DFT (r2SCAN) gives CdS in F-43m, No. 216 (shear plane (111), shear direction [11-2], remaining stresses zero) a relative volume change at 21% shear strain of -2.0 %, a relative volume change at 24.5% shear strain of -2.8 %, a relative volume change at 28% shear strain of -3.6 %, a relative volume change at 31.5% shear strain of -4.6 %, a relative volume change at 35% shear strain of -5.6 % and a relative volume change at 38.5% shear strain of -6.7 %. DFT (r2SCAN) gives a Zn atom (neighbours O at 1.91, 1.98 and 2.00 Å; H at 1.67 Å; nearest metal Zn at 2.86 Å; 1.67 Å from the defect) at an O vacancy holding one H (charge -1; as H on metal; the missing O was bonded to 1 In and 2 Zn; nearest metals Zn at 1.8 Å, In at 1.9 Å, Zn at 1.9 Å, In at 3.1 Å and Ga at 3.5 Å) in In-Ga-Zn oxide (amorphous, 3:1:2 metal atomic ratio) (remark: such values missed their lab check; a learned potential made the glass; it may ionize in a larger cell; metals trap two of the electrons, and in HSE06 such forms are almost never as stable as charge +1) a ⁶⁷Zn quadrupolar coupling constant C_Q of 26.1 MHz and a quadrupolar asymmetry parameter ηQ of 0.58. DFT (r2SCAN) predicts that a Ga vacancy with added H near the interface of SiO2 on the polar faces of GaN (3.3 Å into the GaN from interface 1, the Ga face, (0001), of GaN against SiO2) (remark: one site in one model; a metastable level in HSE06; the defect moves or rebonds away from this site; the same calculation in HSE06 missed its lab check) has a thermodynamic charge transition level ε(+3/+2) referenced to the GaN valence band maximum of 0.23 eV. r2SCAN-D4//ωB97X-D3(BJ) predicts that the reactant complex of the gas-phase oxidative addition Ir(Me-amd)(CO) + SiH2Cl2 → Ir(Me-amd)(SiH2Cl)Cl(CO) (singlet; Me-amd: N,N'-dimethylacetamidinate) (remark: not checked against measurements) has a H − H(separated reactants) at 298 K of -19.0 kJ/mol. rev-vdW-DF2 predicts that H abstraction from CH3CH2OH* forming CH3CH2O* and H* on Rh(111) functionalized with 1.9 acac per nm² (1.57 nm² cell, acac: acetylacetonate) (remark: this method missed its lab check on clean surfaces' barriers; the barrier may be too high, as the path starts above the reactants' lowest state) has an ETS − EIS, with the adsorbed reactant as initial state of 1.00 eV and an Ea of the reverse step, with the products adsorbed apart as the reference of 0.85 eV. DLPNO-CCSD(T)/CBS//B3LYP-D4 plus ωB97M-V/SMD solvation gives the Si(SiH3)2F-H cluster (silicon model) with its Si-H bond oxidized by H2O2 and HCl in aqueous solution (1 mol dm⁻³ preassociated etchant, 3 further water molecules treated explicitly, oxidation in more than one elementary step) (remark: this method missed its lab check) a ΔG‡(25 °C, largest rise from reactants or any earlier minimum) of 114.8 kJ/mol and a log10 of the reaction rate per bond in 1/s from the Eyring equation at 25 °C with the preassociated etchant complex at 1 M of -7.3. HSE06 on r2SCAN+rVV10 geometries predicts that (Ca, Si) co-doped layered hexagonal GaN with 8.33% Ca and 8.33% Si on the cation sites, layers held flat (εxx = εyy = +2% referred to the wurtzite phase's (0001) plane, one SQS realization, Ga40Ca4Si4N48) (remark: not checked against measurements) has a film energy relative to the wurtzite-type film of 458.8 meV per formula unit. HSE06+D3(BJ)//r2SCAN+rVV10 gives Co_n (n = 4) on bare rutile-phase TiO2(110) (lowest-energy geometry found, no chemical reaction with the support) (remark: the same calculation in r2SCAN+rVV10 missed its lab check; an atom lies within the surface; includes the cost of raising sunken adatoms to the surface; another search's cluster is lower in this method; the program warned about an electronic state; depends on the slab's thickness) an energy gain per atom on clustering of isolated adatoms (positive if clustering is favourable) of 0.20 eV. DFT (r2SCAN) gives heavily doped GaP (F-43m) with 1.56% substitution of P by Ge ([Ge] = 3.9×10²⁰ cm⁻³) (neutral dopants in a periodic supercell, undoped r2SCAN lattice parameters, without SOC) (remark: not checked against measurements) an undoped-host L-valley offset EL − Ec of 0.184 eV, a change in L-valley energy upon doping, measured from the conduction band edge of 0.000 eV, a Γ-valley energy relative to the conduction band minimum in the undoped host of 0.486 eV and a shift of the Γ-point conduction band valley relative to EC after doping of 0.007 eV. HSE06 (relaxed in HSE06) predicts that fluorine substituting for oxygen in amorphous gallium zinc oxide with Ga:Zn = 1:1 (on a threefold-coordinated O site with Ga (1.80, 1.83 Å) and Zn (1.95 Å) neighbors in the pristine host) (remark: a learned potential made the glass; not checked against measurements; one site in one model) has a Fermi level, counted upwards from the conduction band minimum, at which the ion takes two electrons and parts into a neutral O vacancy and a distant ion (charge +1) of 0.08 eV. PBEsol on HSE06 geometries gives the fluorine–scandium complex (FO–ScHf) in HfZrO4 in Pc, No. 7 (polar orthorhombic phase, Hf and Zr in alternate (001) planes, charge +1, spin 1/2, on the O site with 2 Hf and 1 Zr at a mean 2.11 Å, about C1 symmetry, nucleus: Sc with 6 O at 2.07 to 2.25 Å and 1 F at 2.15 Å, part of the defect, 2.25 Å from the atom with the most spin) (remark: transition-metal guests' couplings missed their lab check; a lower, rearranged state exists) an a_iso(⁴⁵Sc) of -6.23 MHz and an axial ⁴⁵Sc HFC parameter b (A∥ = A_iso + 2b) of 0.92 MHz. r2SCAN on r2SCAN+rVV10 geometries gives Fe in place of Hf at the 180° domain wall on (010) in polar orthorhombic (Pca21) Hf0.5Zr0.5O2 (with the tetragonal pattern reversed and the polar layers in register, which is locally Pbca, cations ordered in planes that alternate along c, charge -1, defect at (0, 0, 0) of the non-polar parent's cell, one defect per 53 Å² of wall, wall moving with oxygen crossing the cation plane) (remark: not checked against measurements; uncorrected for its images' field, which can attract the wall) an easier-direction activation barrier for a domain-wall step across the defect of 0.801 eV, an Ea for the wall step through the defect, harder direction of 0.846 eV, a ΔE_barrier for the DW to pass the defect, overall, easier direction of 0.850 eV and a largest overall uphill energy for the domain wall to get past the defect, harder of the two directions of 0.854 eV.